First-principles data

Crystal & Symmetry & Case & Functional & Remark & Result \\
\hline
Σ27 (115)[1-10] symmetric tilt grain boundary in CsCl-type RuAl & - & - & LDA + Landauer transport & the same calculation in r2SCAN missed its lab check on pure metals' clean boundaries; its magnetic state is unsure & AR 0.700 fΩ m²; average electron reflection coefficient 47.7 %; area-normalised Landauer conductance, G/A 0.6814 ×10¹⁵ S/m² \\
amorphous InGaZnO4 with a low mass density of 5.24 g cm⁻³ & - & O atom (bonded to 1 In, 1 Ga and 2 Zn; 3.87 Å from the defect) at interstitial H (charge +1; as a hydroxyl; nearest metals Zn at 2.7 Å, Zn at 2.7 Å, Zn at 2.7 Å, Zn at 3.5 Å and In at 3.8 Å) & r2SCAN & not checked against measurements; a learned potential made the glass; without the cell's charged background, about 0.2 eV higher per unit of positive charge; with the core hole its sign may differ & O 1s BE shift (initial state only) vs. mean O BE of the defect-free film 0.49 eV; change in the atom's initial-state O 1s binding energy on introducing the defect 0.08 eV \\
hydroxylated monoclinic-phase HfO2 (-111), OH site density 2.3 per nm² terminal plus 2.3 per nm² bridging & - & reaction O-H* + Ta(NtBu)(NEt2)3 → O-Ta(NtBu)(NEt2)2* + HNEt2 (first ligand exchange), surface supercell of 1.31 nm² & r2SCAN+rVV10 & this method missed its lab check on barriers & barrier height referenced to the adsorbed state 0.26 eV; ETS relative to separated reactants -1.65 eV; reverse reaction barrier relative to the adsorbed product state 0.21 eV; overall barrier height, largest energy difference between any state and a later, higher one, counting desorption 1.28 eV \\
the reaction CH3O* → HCHO* + H* on Ru(10-15) & - & - & rev-vdW-DF2 & this method missed its lab check & activation energy (Ea) relative to the adsorbed reactant state 0.55 eV \\
C diffusion along the Σ3(112)[1-10] symmetric tilt GB in bcc Mo & - & - & PBEsol & the same calculation in r2SCAN missed its lab check & energy barrier for interstitial carbon migration parallel to [1-10] 2.03 eV; energy barrier for interstitial carbon migration parallel to [11-1] 2.26 eV \\
ZnO (P63mc) with Mo on 2.08% of the Zn sites (8.8×10²⁰ cm⁻³) & - & periodic array of neutral dopants, at the undoped r2SCAN lattice, no spin-orbit coupling & TASK on r2SCAN geometries & the same calculation in HSE06 missed its lab check & calculated Eg(doped) − Eg(undoped), taken between host-like band edges -0.071 eV \\
ferroelectric LiNbO3 & R3c & interstitial Ta & r2SCAN & the spin is unsure; a lower state may be missing; the guest may have taken a host atom's site & number of unpaired electrons in the +5 charge state 0.0 \\
clean Co(0001) single-crystal surface & - & ordered monolayer of the phosphonic acid C2H7O3P (R-PO(OH)2 → RPO3H* + ½ H2, R = ethyl), areal density 4.76 nm⁻², 1-molecule supercell & rev-vdW-DF2 & this kind of calculation missed its lab check; such changes were mostly too negative & ΔWF upon coating -1.69 eV \\
monoclinic ZrO2 & P2_1/c, no. 14 & Pt-for-Zr substitution, energetically preferred configuration in each charge state & r2SCAN & not checked against measurements & P_min (q = 0), lowest principal value of the elastic dipole tensor Pij (P > 0 for expansion) -9.6 eV; intermediate principal elastic dipole component, charge 0 (sign convention: positive = expansive) 0.0 eV; largest eigenvalue of the defect force-dipole tensor at charge 0 (positive when the defect expands the lattice) 5.1 eV \\
the reaction CH2C* → CH2* + C* on Si-terminated C49-TiSi2(021) (axes a < c < b) & - & - & harmonic transition-state theory on rev-vdW-DF2 & this method missed its lab check on barriers & decadic logarithm of the forward rate coefficient in s⁻¹ at 200 °C 2.6; decadic logarithm of the forward rate coefficient in s⁻¹ at 300 °C 4.4; decadic logarithm of the forward rate coefficient in s⁻¹ at 400 °C 5.7; 300 °C reverse rate constant per site at unit coverages, log10(k/s⁻¹) 1.0 \\
α-Al2O3 & - & vacancy-assisted diffusion of substitutional F on O sites, path: the lowest for long-range travel, charge +3 & r2SCAN & the pair may not be bound; a rival form or path lies close; not checked against measurements & migration volume ΔVm = ∂Em/∂P 2.0 Å^3; ∂Em/∂ε_biax in the (001) plane, tensile strain positive -81 meV/%; minimum strain derivative of the migration barrier over orientations, uniaxial stress along [100] (tensile strain positive) -65 meV/%; upper limit over orientations of the slope of hopping barrier versus tensile strain, uniaxial loading along [100] 12 meV/% \\
N at the fcc Cu Σ13 (510)[001] symmetric tilt boundary & - & solute concentration at the boundary of 1 atom/0.98 nm² & r2SCAN & this method missed its lab check & segregation energy from interstitial solution in bulk copper to the energetically most favourable site (negative if bound) -1.08 eV \\